Computed values

Q: What does r²SCAN + SOC + Boltzmann transport with a constant mean free path give for SrZn5 [P6/mmm, #191] (at the r2SCAN equilibrium geometry) (remark: the same calculation in r2SCAN missed its lab check)?
A: The apparent carrier concentration from the magnitude of the mean Hall coefficient at 295 K is 5.13 ×10²² cm⁻³ and the μH/λ at 295 K (mean free path λ in nm) is 0.982 cm²/Vs.

Task: estimate the ωB97X-D3(BJ) result for the gas-phase insertion Co(tmeda)Cl2 + SiCl2 → Co(SiCl3)(tmeda)Cl (tmeda: tetramethylethylenediamine).
Answer: Hirshfeld (stockholder) charge of cobalt in the product 0.19 e and Hirshfeld (stockholder) charge of silicon in the product 0.16 e

Q: What does r2SCAN meta-GGA give for Sc on Cu's site at the extrinsic stacking fault on (111) in Cu [Fm-3m] (remark: this method missed its lab check)?
A: The change in fault energy per 1% of sites, estimated for a dilute random solid solution is -3.7 mJ/m².

Task: estimate the RPBE//rev-vdW-DF2 result for Si* on Al/Sc-terminated Al3Sc(111) (remark: the same calculation in rev-vdW-DF2 missed its lab check).
Answer: formation energy relative to SiH4(g) and H2(g) -0.19 eV

Q: What does rev-vdW-DF2 give for adsorbed O atoms on the Si-terminated IrSi(011) facet (b < a < c setting) (slab cell with a surface area of 1.57 nm²) (remark: lies above a mixture of thinner and denser layers in rev-vdW-DF2)?
A: The electron work function at a surface coverage of 2.5 nm⁻² is 5.76 eV and the average Bader charge per adsorbate at a coverage of 2.5 nm⁻² is -1.27 e.

Q: What does PBEsol (partly with r²SCAN force constants) + T-matrix and Boltzmann transport give for Ge replacing Si (Ge(Si)) in beta-Si3N4 (1E20 defects/cm3 of charge -2, Ge shifted off its lattice site (interstitial-like, adjacent vacancy), no phonon scattering by carriers, direction-averaged) (remark: the same calculation in r2SCAN missed its lab check on dopants that give free carriers; may not be converged in the phonon mesh; this method makes the pure crystal's conductivity far too high)?
A: The κL (300 K, defect mass perturbation only) is 103 W/m·K.

Q: What does r2SCAN meta-GGA give for molecular O2 at an interstitial site in a-In-Ga-O (In:Ga atomic ratio 1:2) (relative to O2 in the gas phase, Fermi level at the CBM, averaged over positions next to voids) (remark: a learned potential made the glass; not checked against measurements, and a related check on crystals missed; without dispersion)?
A: The charged-state formation energy (q = 0) is 1.07 eV, the charged-state formation energy (q = -1) is 0.31 eV and the charged-state formation energy (q = -2) is -0.13 eV.

Task: estimate the ωB97M-V without VV10//ωB97X-D3(BJ) result for gaseous InMe(OAc) (name: (acetato)(methyl)indium).
Answer: dipole moment 0.21 D

Task: estimate the ωB97M-V//ωB97X-D3(BJ) result for the gas-phase ion-pair formation e⁻ + Sc(MeCp)3 → Sc(MeCp)2⁺ + MeCp⁻ + e⁻ (remark: not checked against measurements).
Answer: minimum energy thermochemically required for the reaction at 0 K 6.38 eV

Task: estimate the rev-vdW-DF2//r²SCAN+rVV10 result for an inhibitor layer of butanethiol (bound by BuSH → C4H9S* + ½ H2) on Mo(110), with half a layer of O in threefold hollows (2×1) (1.82 nm² cell) (remark: r2SCAN+rVV10 missed its lab check on layers' densities and losses).
Answer: coverage-dependent reaction energy per added molecule (3.3 to 3.9 molecules per nm²) -1.46 eV, coverage-dependent reaction energy per added molecule (3.9 to 4.4 molecules per nm²) -1.02 eV, coverage-dependent reaction energy per added molecule (4.4 to 5 molecules per nm²) -0.94 eV and coverage-dependent reaction energy per added molecule (5 to 5.5 molecules per nm²) -0.29 eV

Task: estimate the transition-state theory on r²SCAN+rVV10 result for the reaction Si-CH3 + HF → Si-F + CH4 of one molecule with one Si-CH3 bond in methyl-terminated OSG (SiCOH) with Me/Si ≈ 0.33 (Si30C10O55H30 cell) (at one 1.84 Å Si–C linkage selected for a low-energy saddle point, target Si bonded to 3 O and 1 C, leaving C to 3 H and 1 Si, with Si–C–X angles of 110°, 111° and 112°) (remark: not checked against measurements; the glass is a bond-switching model; may be several orders of magnitude too high; no tunnelling or back reaction).
Answer: log10 of the reaction rate constant k in s⁻¹ at 25 °C, starting from the molecular precursor state beside the bond -14.1 and base-10 logarithm of the per-bond reaction rate in s⁻¹ under equilibrium with the gas phase (p = 1 bar, T = 25 °C) -14.6

Task: estimate the rev-vdW-DF2//r²SCAN+rVV10 result for the reaction [C4H9O3P]H* + HfCl4 → [C4H9O3P]HfCl3* + HCl at a full inhibitor layer of butylphosphonic acid (bound by BuPO3H2 + OH* → PC4H10O3* + H2O; 3.4 per nm²) on a-MoO3 with 4.1 OH/nm² (Mo native oxide model) (in-plane cell area 1.46 nm²) (remark: not checked against measurements; a chelated product may be lower; one patch of a glass that a learned potential made).
Answer: ΔE_rxn (separated reactants → adsorbed products) -1.04 eV and overall energy change of reaction from isolated reactants to isolated products -0.89 eV

Task: estimate the HSE06 (relaxed in HSE06) result for a single F-for-O substitution in an amorphous oxide with cation composition In:Ga:Zn = 4:2:3 (on a threefold-coordinated O site with In neighbors at 2.07, 2.10 and 2.17 Å in the pristine host) (remark: a learned potential made the glass; not checked against measurements; one site in one model; the ion has left its site, so it's more like an interstitial near a neutral vacancy).
Answer: (+/-) CTL below the CBM -0.80 eV

Task: estimate the r2SCAN meta-GGA result for wurtzite Zn0.67Mg0.33O doped with Al (8.33% of cation sites), charge-compensated by cation vacancies (4.17% of cation sites) (zero pressure, one Zn26Mg16Al4O48 SQS, single-domain state) (remark: not checked against measurements).
Answer: stress-form piezoelectric constant (e33) 1.64 C/m2, stress-form piezoelectric constant (e31) -0.60 C/m2, stress-form piezoelectric constant (e15) -0.44 C/m2 and e31,f -1.63 C/m2

Q: What does ωB97M(2)//PBE0-D3(BJ) give for the gas-phase reaction AlH2(NEtMe) → AlH2(NHMe) + C2H4 (remark: not checked against measurements)?
A: The ΔH‡ (298 K), one step is 314.9 kJ mol⁻¹.

Q: What does scalar-relativistic r²SCAN give for an isolated pair of neutral Mg and Xe atoms (lowest electronic state found)?
A: The E_HOMO at R = 3 Å is -4.20 eV, the E_HOMO at R = 3.25 Å is -4.40 eV, the E_HOMO at R = 3.5 Å is -4.55 eV, the E_HOMO at R = 3.75 Å is -4.65 eV and the E_HOMO at R = 4 Å is -4.72 eV.